Computed values

formula; symmetry; theory; result
CsMg2BiH2; P-3m1; r2SCAN+rVV10 with independent particles and r2SCAN+rVV10's gap; "ε∞ (IPA) 6.14; variation of the optical absorption onset with polarisation 0.58 eV"
Li2LaSe2I; P-3m1; DFT (r2SCAN); mean atomic volume 27 A^3/atom
AcIr3Al2; P6/mmm; anisotropic Eliashberg theory in PBEsol; critical temperature within the anisotropic Migdal–Eliashberg formalism 6.1 K
TiNbRe2; Fm-3m; DFT (r2SCAN); mean atomic volume 16 A^3/atom
CaCdIn2; P4/mmm; DFT (r2SCAN); heat of formation -0.4 eV atom⁻¹
NiAlSi; Pnma; DFT (r2SCAN); mean atomic volume 13 A^3/atom
2H-LiNbSe2; -; r2SCAN+D4; net magnetic moment μ 0.0 μB/atom
Ca2MnCdSb2F2; P-4m2; DFT (r2SCAN); heat of formation -1.9 eV atom⁻¹